{"formula": "Ba3Sb2P", "sg": "P-62m, #189", "xc": "r2SCAN+rVV10", "energy of formation [eV/atom]": -1.22}
{"formula": "Ta3Ni2Pt3", "sg": "Immm", "xc": "DFT (r2SCAN)", "states at the Fermi level per eV per atom of its element (Ta 5d)": 0.93, "states at the Fermi level per eV per atom of its element (Ni 3d)": 0.90, "states at the Fermi level per eV per atom of its element (Pt 5d)": 0.35}
{"formula": "Sc4Mg5Zr4", "sg": "I4/m, #87", "xc": "DFT (r2SCAN)", "states at the Fermi level [per eV per atom]": 0.86}
{"formula": "FePd5As", "sg": "P4/mmm, #123", "xc": "DFT (r2SCAN)", "bulk modulus [GPa]": 172}
{"formula": "HgGaAlSe4", "sg": "I-4", "xc": "r2SCAN+rVV10", "quadrupole coupling size (Al) [MHz]": 2.06, "highest NQR line (Al) [MHz]": 0.618, "field gradient Vzz (Se) [×10²¹ V/m²]": -15.9, "field gradient's asymmetry (Se)": 0.51}
{"formula": "Sc2RuRh", "sg": "Fm-3m, #225", "xc": "DFT (r2SCAN)", "volume [Å³/atom]": 16.4}
{"formula": "ZrGeTeSe3", "sg": "Cmc21, #36", "xc": "r2SCAN+rVV10", "elastic constant (C44) [GPa]": 22.4, "elastic constant (C55) [GPa]": 25.7, "elastic constant (C66) [GPa]": 12.3}
{"formula": "Cs3AgCa2F9", "sg": "C2/m, #12", "xc": "DFT (r2SCAN)", "field gradient Vzz (Ag) [×10²¹ V/m²]": 25.4, "field gradient's asymmetry (Ag)": 0.02, "field gradient Vzz (Ca) [×10²¹ V/m²]": 0.98, "field gradient's asymmetry (Ca)": 0.14, "quadrupole coupling size (Ca) [MHz]": 0.969, "highest NQR line (Ca) [MHz]": 0.207}